First-principles data

Task: estimate the PBEsol result for a Fe substitutional on Ti (FeTi) in ilmenite nickel titanium oxide in #148 (1 in 8) (remark: not the ground state).
Answer: substitution energy 5.7 eV

Q: What does SevenNet-l3i5 (machine-learned potential) give for a Gd substitutional on Ti (GdTi) in titanium(IV) oxide-II (1 in 8)?
A: The substitution energy is 1.1 eV.

Q: What does r2SCAN+SOC give for a Zn substitutional on Cu (ZnCu) (site 3 of 3) in PdCu<sub>6</sub> in #166 (1 in 24) (remark: doubtful: it includes the strain energy of another functional's geometry)?
A: The substitution energy is -0.4 eV.

Task: estimate the PBEsol result for a Sn substitutional on Ga (SnGa) (next to 4 P) in In<sub>5</sub>Ga<sub>2</sub>P<sub>5</sub>As<sub>2</sub> in #8 (1 in 6) (remark: doubtful).
Answer: substitution energy 0.8 eV

Q: What does PET-MAD-S 1.6 (machine-learned potential) give for a Hf substitutional on Nb (HfNb) in NbRuCu in #107 (1 in 9)?
A: The substitution energy is -0.6 eV.

Q: What does HSE06 give for a Cd substitutional on In (CdIn) in Nb<sub>4</sub>InGaB<sub>2</sub> in #187 (1 in 4) (remark: doubtful: it includes the strain energy of another functional's geometry)?
A: The substitution energy is 0.7 eV.

Q: What does r2SCAN give for V substituting for Se in Li4SeO5 in C2/c (1 in 4)?
A: The substitution energy is -4.8 eV.

Task: estimate the N12 result for an I substitutional on Se (ISe) (next to 4 Mg) in Mg<sub>2</sub>HgZn<sub>2</sub>Se<sub>5</sub> in #119 (1 in 25) (remark: doubtful: it includes the strain energy of another functional's geometry).
Answer: substitution energy 1.6 eV

Task: estimate the PET-MAD-S 1.6 (machine-learned potential) result for a Bi substitutional on Se (BiSe) in NbW<sub>3</sub>S<sub>7</sub>Se in #156 (1 in 4) (remark: doubtful: it includes the strain energy of another functional's geometry).
Answer: substitution energy 1.4 eV

Q: What does r2SCAN give for an Au substitutional on Ir (AuIr) in Y<sub>5</sub>Ir<sub>3</sub> in #193 (1 in 12)?
A: The substitution energy is 0.2 eV.

Q: What does PBEsol give for a Pb substitutional on Sb (PbSb) (next to 3 Cd and 1 Sb) in Cd<sub>3</sub>Tl<sub>2</sub>Sb<sub>3</sub> in #2 (1 in 12)?
A: The substitution energy is 0.6 eV.

Task: estimate the r2SCAN+SOC result for Pd substituting for Cu in AgCuNiSn in Ama2 (1 in 8) (remark: doubtful: it includes the strain energy of another functional's geometry).
Answer: substitution energy -0.8 eV

Q: What does vdW-DF2 give for a Pd substitutional on Mo (PdMo) in 2H-molybdenum(IV) sulfide (1 in 18) (remark: doubtful: it includes the strain energy of another functional's geometry)?
A: The substitution energy is 4.4 eV.

Task: estimate the LDA result for Ge substituting for Al in γ-TiAl in P4/mmm (1 in 16) (remark: doubtful: it includes the strain energy of another functional's geometry).
Answer: substitution energy -0.3 eV

Task: estimate the PBEsol result for a Mg substitutional on W (Mg<sub>W</sub>) in trirutile WV<sub>2</sub>O<sub>6</sub> (1 in 4).
Answer: substitution energy -1.8 eV

Q: What does MACE-MPA-0 (machine-learned potential) give for a Ti substitutional on Co (TiCo) in Heusler Co<sub>2</sub>MnGa in #225 (1 in 16)?
A: The substitution energy is 0.2 eV.